{"formula": "Bi2NbCaO8", "sg": "Cmmm", "case": "(100) slab, 10.4 Å thick layer", "xc": "r²SCAN+D3(BJ)", "workfunction [eV]": 6.84}
{"formula": "RuAs3", "sg": "P-1", "case": "(001) surface, 11.6 Å film", "xc": "DFT-r2SCAN", "mean nearest-neighbor separation [Å]": 2.394, "film thickness measured between the outermost atomic centers [Å]": 11.01, "shortest interatomic distance [Å]": 2.335}